Simulation summary

## Ti3Hf2C2N3 in Imm2, neutral C-site vacancy (next to 2 Hf and 4 Ti), 50-atom cell, chemical potentials of the pure elements
DFT-HSE06 results
remark: doubtful: it includes the strain energy of another functional's geometry
E_f: 1.4 eV

## HfZr3Se6Te2 in P3m1, neutral Te interstitial, 36-atom cell, from the pure elements
PET-OMat-S (machine-learned potential) results
remark: doubtful: it includes the strain energy of another functional's geometry
E_f: 2.2 eV

## Si4CGe3 in Pmm2, neutral Si-site vacancy (next to 4 Ge), 32-atom cell, chemical potentials of the pure elements
DFT-HSE06 results
remark: doubtful: it includes the strain energy of another functional's geometry
E_f: 2.3 eV

## UPdCu4 in F-43m, neutral Pd-site vacancy, 24-atom cell, chemical potentials of the pure elements
DFT-r2SCAN results
E_f: 2.8 eV